Calculated properties

When CeH2CP2O6 (C2/m, #12) is calculated with r2SCAN+U, the √⟨u²⟩ per Cartesian component for Ce at 0 K is 0.033 Å, the √⟨u²⟩ per Cartesian component for H at 0 K is 0.135 Å, the √⟨u²⟩ per Cartesian component for C at 0 K is 0.059 Å, the √⟨u²⟩ per Cartesian component for P at 0 K is 0.042 Å and the √⟨u²⟩ per Cartesian component for O at 0 K is 0.061 Å.
We ran DFT (r2SCAN) on La2O2(SeO4) (C2/c, #15) and found that its √⟨u²⟩ per Cartesian component for La at 0 K is 0.033 Å, its √⟨u²⟩ per Cartesian component for Se at 0 K is 0.036 Å and its √⟨u²⟩ per Cartesian component for O at 0 K is 0.061 Å.
When Sr3Ga2P4 (C2/c, #15) is calculated with DFT (r2SCAN), the √⟨u²⟩ per Cartesian component for Sr at 0 K is 0.046 Å, the √⟨u²⟩ per Cartesian component for Ga at 0 K is 0.043 Å and the √⟨u²⟩ per Cartesian component for P at 0 K is 0.052 Å.
When CaAg2V4O12 (P4/nbm, #125) is calculated with DFT (r2SCAN), the √⟨u²⟩ per Cartesian component for Ag at 0 K is 0.046 Å, the √⟨u²⟩ per Cartesian component for Ca at 0 K is 0.050 Å, the √⟨u²⟩ per Cartesian component for V at 0 K is 0.041 Å and the √⟨u²⟩ per Cartesian component for O at 0 K is 0.064 Å.
We ran r2SCAN+rVV10 on In4AsP3 (Amm2, #38) and found that its √⟨u²⟩ per Cartesian component for In at 0 K is 0.041 Å, its √⟨u²⟩ per Cartesian component for As at 0 K is 0.042 Å and its √⟨u²⟩ per Cartesian component for P at 0 K is 0.049 Å.
We ran r2SCAN+rVV10 on LaYS3 (Pnma, #62) and found that its √⟨u²⟩ per Cartesian component for La at 0 K is 0.040 Å, its √⟨u²⟩ per Cartesian component for Y at 0 K is 0.040 Å and its √⟨u²⟩ per Cartesian component for S at 0 K is 0.056 Å.
We ran DFT (r2SCAN) on CaP4O11 (P21/c, #14) and found that its √⟨u²⟩ per Cartesian component for Ca at 0 K is 0.049 Å, its √⟨u²⟩ per Cartesian component for P at 0 K is 0.045 Å and its √⟨u²⟩ per Cartesian component for O at 0 K is 0.066 Å.
We ran DFT (r2SCAN) on rosiaite-type SrSb2O6 and found that its √⟨u²⟩ per Cartesian component for Sr at 0 K is 0.041 Å, its √⟨u²⟩ per Cartesian component for Sb at 0 K is 0.031 Å and its √⟨u²⟩ per Cartesian component for O at 0 K is 0.055 Å.
When CuInSiTe4 (I-4) is calculated with r2SCAN+rVV10, the √⟨u²⟩ per Cartesian component for Cu at 0 K is 0.053 Å, the √⟨u²⟩ per Cartesian component for In at 0 K is 0.043 Å, the √⟨u²⟩ per Cartesian component for Si at 0 K is 0.052 Å and the √⟨u²⟩ per Cartesian component for Te at 0 K is 0.041 Å.
We ran r2SCAN+U on K2Fe(SO4)2·2H2O (P-1, #2) and found that its √⟨u²⟩ per Cartesian component for K at 0 K is 0.064 Å, its √⟨u²⟩ per Cartesian component for Fe at 0 K is 0.047 Å, its √⟨u²⟩ per Cartesian component for H at 0 K is 0.145 Å, its √⟨u²⟩ per Cartesian component for S at 0 K is 0.046 Å and its √⟨u²⟩ per Cartesian component for O at 0 K is 0.068 Å.
When Sc2AlVO6 (R3) is calculated with r2SCAN+U, the √⟨u²⟩ per Cartesian component for Sc at 0 K is 0.041 Å, the √⟨u²⟩ per Cartesian component for Al at 0 K is 0.044 Å, the √⟨u²⟩ per Cartesian component for V at 0 K is 0.037 Å and the √⟨u²⟩ per Cartesian component for O at 0 K is 0.053 Å.
When CuAlSnSe4 (I-4, #82) is calculated with r2SCAN+rVV10, the √⟨u²⟩ per Cartesian component for Cu at 0 K is 0.054 Å, the √⟨u²⟩ per Cartesian component for Al at 0 K is 0.053 Å, the √⟨u²⟩ per Cartesian component for Sn at 0 K is 0.039 Å and the √⟨u²⟩ per Cartesian component for Se at 0 K is 0.044 Å.
We ran DFT (r2SCAN) on BaCaGaF7 (P2/c, #13) and found that its √⟨u²⟩ per Cartesian component for Ba at 0 K is 0.039 Å, its √⟨u²⟩ per Cartesian component for Ca at 0 K is 0.047 Å, its √⟨u²⟩ per Cartesian component for Ga at 0 K is 0.038 Å and its √⟨u²⟩ per Cartesian component for F at 0 K is 0.065 Å.
When ZnMnF6 (R-3, #148) is calculated with r2SCAN+U, the √⟨u²⟩ per Cartesian component for Zn at 0 K is 0.043 Å, the √⟨u²⟩ per Cartesian component for Mn at 0 K is 0.037 Å and the √⟨u²⟩ per Cartesian component for F at 0 K is 0.062 Å.
When eta-Mo6Ni6C is calculated with DFT (r2SCAN), the √⟨u²⟩ per Cartesian component for Mo at 0 K is 0.034 Å, the √⟨u²⟩ per Cartesian component for Ni at 0 K is 0.037 Å and the √⟨u²⟩ per Cartesian component for C at 0 K is 0.053 Å.
We ran DFT (r2SCAN) on Rb2NaRhH6 (P-3m1, #164) and found that its √⟨u²⟩ per Cartesian component for Rb at 0 K is 0.057 Å, its √⟨u²⟩ per Cartesian component for Na at 0 K is 0.075 Å, its √⟨u²⟩ per Cartesian component for Rh at 0 K is 0.044 Å and its √⟨u²⟩ per Cartesian component for H at 0 K is 0.147 Å.
When NaBaAlS3 (Pnma, #62) is calculated with DFT (r2SCAN), the √⟨u²⟩ per Cartesian component for Na at 0 K is 0.081 Å, the √⟨u²⟩ per Cartesian component for Ba at 0 K is 0.041 Å, the √⟨u²⟩ per Cartesian component for Al at 0 K is 0.053 Å and the √⟨u²⟩ per Cartesian component for S at 0 K is 0.057 Å.
When olivine-type CaMnGeO4 is calculated with r2SCAN+U, the √⟨u²⟩ per Cartesian component for Ca at 0 K is 0.047 Å, the √⟨u²⟩ per Cartesian component for Mn at 0 K is 0.046 Å, the √⟨u²⟩ per Cartesian component for Ge at 0 K is 0.037 Å and the √⟨u²⟩ per Cartesian component for O at 0 K is 0.057 Å.
When EuAl2Se4 (Cccm, #66) is calculated with r2SCAN+rVV10, the √⟨u²⟩ per Cartesian component for Eu at 0 K is 0.041 Å, the √⟨u²⟩ per Cartesian component for Al at 0 K is 0.052 Å and the √⟨u²⟩ per Cartesian component for Se at 0 K is 0.044 Å.
We ran DFT (r2SCAN) on NaHgPO4 (Cmcm, #63) and found that its √⟨u²⟩ per Cartesian component for Na at 0 K is 0.064 Å, its √⟨u²⟩ per Cartesian component for Hg at 0 K is 0.037 Å, its √⟨u²⟩ per Cartesian component for P at 0 K is 0.042 Å and its √⟨u²⟩ per Cartesian component for O at 0 K is 0.062 Å.
We ran DFT (r2SCAN) on BaPt(BO3)2 (R-3, #148) and found that its √⟨u²⟩ per Cartesian component for Ba at 0 K is 0.038 Å, its √⟨u²⟩ per Cartesian component for Pt at 0 K is 0.026 Å, its √⟨u²⟩ per Cartesian component for B at 0 K is 0.051 Å and its √⟨u²⟩ per Cartesian component for O at 0 K is 0.057 Å.
When BaSr2CrO5 (I4/mcm, #140) is calculated with r2SCAN+U, the √⟨u²⟩ per Cartesian component for Ba at 0 K is 0.038 Å, the √⟨u²⟩ per Cartesian component for Sr at 0 K is 0.040 Å, the √⟨u²⟩ per Cartesian component for Cr at 0 K is 0.038 Å and the √⟨u²⟩ per Cartesian component for O at 0 K is 0.067 Å.
When VP2O7 (C2/c) is calculated with r2SCAN+U, the √⟨u²⟩ per Cartesian component for V at 0 K is 0.040 Å, the √⟨u²⟩ per Cartesian component for P at 0 K is 0.041 Å and the √⟨u²⟩ per Cartesian component for O at 0 K is 0.059 Å.
When ZnCO3 (Pnma, #62) is calculated with DFT (r2SCAN), the √⟨u²⟩ per Cartesian component for Zn at 0 K is 0.044 Å, the √⟨u²⟩ per Cartesian component for C at 0 K is 0.050 Å and the √⟨u²⟩ per Cartesian component for O at 0 K is 0.058 Å.
We ran DFT (r2SCAN) on Na2GeO3 (Cmc21) and found that its √⟨u²⟩ per Cartesian component for Na at 0 K is 0.064 Å, its √⟨u²⟩ per Cartesian component for Ge at 0 K is 0.037 Å and its √⟨u²⟩ per Cartesian component for O at 0 K is 0.061 Å.
When CdAl4As4S (R3m, #160) is calculated with DFT (r2SCAN), the √⟨u²⟩ per Cartesian component for Cd at 0 K is 0.045 Å, the √⟨u²⟩ per Cartesian component for Al at 0 K is 0.052 Å, the √⟨u²⟩ per Cartesian component for As at 0 K is 0.041 Å and the √⟨u²⟩ per Cartesian component for S at 0 K is 0.052 Å.
When pyrochlore Cd2Ta2O7 is calculated with DFT (r2SCAN), the √⟨u²⟩ per Cartesian component for Cd at 0 K is 0.044 Å, the √⟨u²⟩ per Cartesian component for Ta at 0 K is 0.029 Å and the √⟨u²⟩ per Cartesian component for O at 0 K is 0.059 Å.
When K2GeF6 (P63mc) is calculated with DFT (r2SCAN), the √⟨u²⟩ per Cartesian component for K at 0 K is 0.064 Å, the √⟨u²⟩ per Cartesian component for Ge at 0 K is 0.042 Å and the √⟨u²⟩ per Cartesian component for F at 0 K is 0.071 Å.
When Sr2MgP2 (Cmc21, #36) is calculated with r2SCAN+rVV10, the √⟨u²⟩ per Cartesian component for Sr at 0 K is 0.044 Å, the √⟨u²⟩ per Cartesian component for Mg at 0 K is 0.058 Å and the √⟨u²⟩ per Cartesian component for P at 0 K is 0.053 Å.
When Li2PbO3 (C2/c, #15) is calculated with DFT (r2SCAN), the √⟨u²⟩ per Cartesian component for Li at 0 K is 0.101 Å, the √⟨u²⟩ per Cartesian component for Pb at 0 K is 0.029 Å and the √⟨u²⟩ per Cartesian component for O at 0 K is 0.063 Å.
We ran DFT (r2SCAN) on Mn2ZrS4 (P4122, #91) and found that its √⟨u²⟩ per Cartesian component for Mn at 0 K is 0.051 Å, its √⟨u²⟩ per Cartesian component for Zr at 0 K is 0.043 Å and its √⟨u²⟩ per Cartesian component for S at 0 K is 0.053 Å.
We ran DFT (r2SCAN) on KCuZrS3 (Cmcm, #63) and found that its √⟨u²⟩ per Cartesian component for K at 0 K is 0.066 Å, its √⟨u²⟩ per Cartesian component for Cu at 0 K is 0.050 Å, its √⟨u²⟩ per Cartesian component for Zr at 0 K is 0.041 Å and its √⟨u²⟩ per Cartesian component for S at 0 K is 0.050 Å.